DFT results

Compound & Space group & Case & observed & Theory & Result \\
\hline
Fe5CoNi2B8 & Pm & - & - & MACE-MPA-0 (machine-learned potential) & lowest q = 0 optical phonon frequency ν_opt (minus sign if imaginary) 123.6 1/cm \\
rhombohedral ordered AlP0.5As0.5 & R3m, No. 160 & - & - & GGA-PBE & lowest q = 0 optical phonon frequency ν_opt (minus sign if imaginary) 90.29 1/cm; one-third of the trace of the high-frequency dielectric tensor 8.788; directionally averaged long-wavelength refractive index 2.964; ne − no 0.000 \\
rhombohedral Al2O3 (aluminium oxide) & R-3, No. 148 & - & Al2O3 (corundum, R-3c): size of the birefringence 0.008 (ruby and sapphire varieties); Al2O3 (phase not stated): electronic permittivity 3.1 (from n squared); Al2O3 (sapphire, R-3c): refractive index 1.76 (visible) & GGA-PBEsol & lowest q = 0 optical phonon frequency ν_opt (minus sign if imaginary) 277.3 1/cm; one-third of the trace of the high-frequency dielectric tensor 3.161; directionally averaged long-wavelength refractive index 1.778; ne − no -0.042 \\
zinc-blende cadmium(II) sulfide & - & (111) in-plane biaxial strain of +0.75% & - & GGA-PBE & lowest q = 0 optical phonon frequency ν_opt (minus sign if imaginary) 212.0 1/cm \\
Ga2YN3 & Immm & - & - & GGA-PBE & lowest q = 0 optical phonon frequency ν_opt (minus sign if imaginary) -263.8 1/cm \\
trigonal ordered MoS0.25SeTe0.75 & P3m1, No. 156 & (0001) in-plane biaxial strain of +3% & - & PBE+D3(BJ) & lowest q = 0 optical phonon frequency ν_opt (minus sign if imaginary) 18.18 1/cm \\
orthorhombic Mo1 Si6 W2 & C222, No. 21 & - & - & GGA-PBEsol & lowest q = 0 optical phonon frequency ν_opt (minus sign if imaginary) 155.9 1/cm \\
In2GaSb3 & Imm2 & +2.4% uniaxial strain along [100] & - & GGA-PBEsol & lowest q = 0 optical phonon frequency ν_opt (minus sign if imaginary) 39.97 1/cm \\
TaNb3C4 & Cmmm & - & - & PET-OMat-S (machine-learned potential) & lowest q = 0 optical phonon frequency ν_opt (minus sign if imaginary) 82.02 1/cm \\
Ni9Pt2Pd & P4/mmm & - & - & SevenNet-l3i5 (machine-learned potential) & lowest q = 0 optical phonon frequency ν_opt (minus sign if imaginary) 73.00 1/cm \\
cubic Hg1 Pd2 Ti1 & Fm-3m, No. 225 & - & - & PET-OMAD-S (machine-learned potential) & lowest q = 0 optical phonon frequency ν_opt (minus sign if imaginary) 114.1 1/cm \\
trigonal Cu2 Ga1 O4 Sc1 & P-3m1, No. 164 & - & - & GGA-PBEsol & lowest q = 0 optical phonon frequency ν_opt (minus sign if imaginary) 42.96 1/cm; one-third of the trace of the high-frequency dielectric tensor 6.064; directionally averaged long-wavelength refractive index 2.463 \\
alpha-SnO & P4/nmm & -2% biaxial strain in the (001) plane & - & DFT-LDA & lowest q = 0 optical phonon frequency ν_opt (minus sign if imaginary) 118.9 1/cm \\
tetragonal NbAs (niobium arsenide) & I41md, No. 109 & - & - & GGA-PBE & lowest q = 0 optical phonon frequency ν_opt (minus sign if imaginary) 142.6 1/cm \\
PbCoSO & Cmcm & - & - & MACE-MPA-0 (machine-learned potential) & lowest q = 0 optical phonon frequency ν_opt (minus sign if imaginary) -170.5 1/cm \\
Be & P63/mmc & -0.8% biaxial strain in the (0001) plane & - & GGA-PBEsol & lowest q = 0 optical phonon frequency ν_opt (minus sign if imaginary) 474.1 1/cm \\
AuAg3Sn4 & P2/m & - & - & PET-OMAD-S (machine-learned potential) & lowest q = 0 optical phonon frequency ν_opt (minus sign if imaginary) 25.56 1/cm \\
monoclinic Ag5 Cu1 Ge2 & Pm, No. 6 & - & - & PET-MAD-S 1.6 (machine-learned potential) & lowest q = 0 optical phonon frequency ν_opt (minus sign if imaginary) 44.49 1/cm \\
GaSe & - & sheet, +1.5% uniaxial strain along a shortest lattice vector, other dimensions held & - & PET-OMAD-S (machine-learned potential) & lowest q = 0 optical phonon frequency ν_opt (minus sign if imaginary) 48.08 1/cm \\
NbNH & Pmn21 & - & - & SevenNet-0 (machine-learned potential) & lowest q = 0 optical phonon frequency ν_opt (minus sign if imaginary) 113.5 1/cm \\
tetragonal O4 Ru1 Sr1 Zn1 & I4mm, No. 107 & - & - & MACE-MPA-0 (machine-learned potential) & lowest q = 0 optical phonon frequency ν_opt (minus sign if imaginary) -201.4 1/cm \\
orthorhombic H1 I1 Li2 O1 & Pnma, No. 62 & - & - & r2SCAN meta-GGA & lowest q = 0 optical phonon frequency ν_opt (minus sign if imaginary) 30.10 1/cm \\
rhombohedral Ag1 Cr1 Se1 Te1 & R3m, No. 160 & - & - & SevenNet-0 (machine-learned potential) & lowest q = 0 optical phonon frequency ν_opt (minus sign if imaginary) 34.80 1/cm \\
tetragonal ordered InP0.5As0.25Sb0.25 & P-4m2, No. 115 & at 2 gigapascals & - & PBE+D4 & lowest q = 0 optical phonon frequency ν_opt (minus sign if imaginary) 45.24 1/cm \\